| formula | symmetry | case | functional | formation energy [eV] |
|---|---|---|---|---|
| CoNiSi4 | R-3m, #166 | neutral Co-on-Ni antisite (Co_Ni), 24-atom supercell, elemental reference states | SevenNet-0 (machine-learned potential) | -0.30 |
| Al3In | I4/mmm, #139 | neutral vacant Al site (Va_Al) (site 1 of 2), In-rich case, periodic cell with 36 atoms | DFT (PBEsol) | 0.39 |